| crystal | symmetry | case | functional | result |
|---|---|---|---|---|
| GaBiS2 | R-3m | - | GAM | computed minimum vertical band gap 0.511 eV |
| PtNa₂C₆N₆ | P3̄1m | - | evGW@r2SCAN | computed minimum vertical band gap 10.10 eV |
| C₉H₁₁ClN₂O | P1̄ | 2 GPa | r2SCAN+D3(BJ) | computed minimum vertical band gap 2.796 eV |
| CsBrF₂ | R3̄m | - | DFT-LDA | computed minimum vertical band gap 3.111 eV |
| Li2ZnSiS2Te2 | C2 | - | HSE12s | computed minimum vertical band gap 2.700 eV; median of the optical transition energies 6.368 eV |
| ordered PbS₀.₂Te₀.₄Se₀.₄ | Imm2 | ε_[010] = +1%, uniaxial | HSE06 hybrid DFT | computed minimum vertical band gap 0.818 eV |
| In2Si2O7 | C2/m | - | GW (G0W0 from PBEsol) | computed minimum vertical band gap 4.998 eV |
| ordered Ga₀.₂Al₀.₈As₀.₂Sb₀.₈ | Imm2 | 3 GPa | TASK | computed minimum vertical band gap 1.506 eV |
| C₄H₈N₁₀O₈ | P1̄ | 6 GPa | HSE06+D3(BJ) | computed minimum vertical band gap 3.694 eV; direction-averaged hole mass mh (harmonic mean) 2.950 m_e |
| Cd2TaN3 | C2/m | - | HSE06 hybrid DFT | computed minimum vertical band gap 2.211 eV |
| Ti₃PbO₇ | P2₁/m | ε_[100] = -1%, uniaxial | HSEsol | computed minimum vertical band gap 3.586 eV |
| AgS2TaO7 | Cmcm | -1.6% biaxial strain in the (100) plane | rev-vdW-DF2 | computed minimum vertical band gap 2.232 eV |